First-principles data

HSE06 gives the (001) monoclinic Ta$_{2}$Nb$_{9}$ surface (C2/m) (18.6 Å thick film) (remark: doubtful: it includes the strain energy of another functional's geometry) a surface energy γ of 2.70 J m⁻². PBEsol predicts that a Ta atom occupying a W lattice site ($\mathrm{Ta_{W}}$) (site 1 of 2) in tetragonal MgW$_{4}$Ir$_{5}$ (P4/mmm) (1 out of 16) has a substitution energy E$_{sub}$ of -0.53 eV. PBEsol predicts that Pd7Cu4Ga (P-3m1) has a lowest zone-center optical phonon frequency (negative if imaginary) of 58.04 cm-1. r2SCAN gives a neutral H interstitial in TlHgInCl6 (P312) (27-atom cell, from the pure elements) a formation enthalpy of 1.41 eV. r2SCAN predicts that the (010) orthorhombic TiNi$_{2}$CuAl$_{2}$ surface (Amm2) (6.3 Å thick film) has a surface energy γ of 1.63 J m⁻². HSEsol+SOC predicts that a (101)-oriented film of Ca$_{4}$PtAu (~12 Å thick ({111} of the parent cubic lattice), outermost Ca replaced by Y) has a calculated VBM–CBM gap of 0.00 eV. LDA+U gives a neutral Li interstitial ($\mathrm{Li_{i}}$) in rhombohedral ScCr$_{2}$AlO$_{6}$ (R3) (supercell of 40 atoms) a total spin moment m$_{s}$ of the cell of 25 μB and a highest spin moment of any atom of 3.037 μB. PBEsol predicts that Ba substituting for Sr (6-fold site) in Sr2RuAgO6 (R3) (1 in 8) has a total spin moment m$_{s}$ of the cell of 4 μB and a highest spin moment of any atom of 0.746 μB. PET-OMat-S (machine-learned potential) predicts that neutral antisite As on the P sublattice ($\mathrm{As_{P}}$) in hexagonal Sr$_{3}$Ca$_{3}$As$_{4}$P$_{2}$ (P$\bar{6}$2m) (supercell size: 36 atoms, reference: pure elements) has a formation enthalpy of 0.01 eV. MS0 gives monoclinic Hf$_{2}$Zr$_{3}$S$_{7}$Se$_{3}$ (Cm) a directional harmonic mean hole mass ⟨1/m$_{h}$*⟩⁻¹ of 0.345 m_0. HSE06 gives the (110) cubic HfCoNiGa surface (F$\bar{4}$3m) (6.3 Å thick film) an electronic density of states near the Fermi level (within about 0.2 eV) of 0.274 states/eV per atom, a spin polarisation of the electronic states near the Fermi level of 5.46 % and a highest spin moment of any atom of 1.721 μB. PBEsol gives hexagonal Mn$_{4}$AlSnC$_{2}$ (P$\bar{6}$m2) (remark: not the ground state) a cell volume per atom of 11.5 A^3/atom.